Calculated properties

Compound; System; Method; Remark; Result
Si(100)-(2×1) with two H per dimer, one on each dimer atom; reaction MoO2Cl2 → MoOCl2* + O*, 1.18 nm² surface unit cell; r2SCAN+rVV10; "this method missed its lab check on barriers; a lower, reacted state exists; a spin crossing wasn't calculated; a structure isn't fully relaxed; the path was followed in a higher electronic state"; ΔE‡ (from the adsorbed state) 1.13 eV
methylated amorphous SiO2 with 2.8 Si-CH3/nm² and 1.4 OH/nm² (model of SiOCH); reaction O-H* + SiH3(NiPr2) → O-SiH3* + HNiPr2 (SiH3(NiPr2) = (diisopropylamino)silane), 1.45 nm² surface unit cell; optB88-vdW//r2SCAN+rVV10; "r2SCAN+rVV10 missed its lab check on barriers; one patch of a glass that a learned potential made; the slab may have a lower form"; "ΔE‡ (from the adsorbed state) 0.29 eV; apparent barrier (transition state vs. separated reactants) -0.67 eV"